Computed values

| compound | system | functional | Wiberg bond order from Ta to Br | lowest Wiberg bond order from Ta to hydroxide | highest Wiberg bond order from Ta to hydroxide | Wiberg bond order from Ta to water |
|---|---|---|---|---|---|---|
| water-solvated [TaBr(OH)$_4$(H$_2$O)] complex | distorted coordination octahedron, total spin 0 | ωB97M-V/SMD//B3LYP-D4 with no outer waters | 0.52 | 0.91 | 0.96 | 0.27 |